Computed values

a free-standing (001) film of 8 cation layers cut from tetragonal (P42/nmc) Hf0.5Zr0.5O2, indexed on a 3.6 × 3.6 × 5.2 Å cell, Hf and Zr in alternate planes, bare by r2SCAN+rVV10 (remark: not checked against measurements) => mean nearest-neighbor cation–anion distance in cation layer 1 from the surface (two-face average) 2.049 angstrom, mean nearest-neighbor cation–anion distance in cation layer 2 from the surface (two-face average) 2.112 angstrom, mean nearest-neighbor cation–anion distance in cation layer 3 from the surface (two-face average) 2.135 angstrom, mean nearest-neighbor cation–anion distance in cation layer 4 from the surface (two-face average) 2.142 angstrom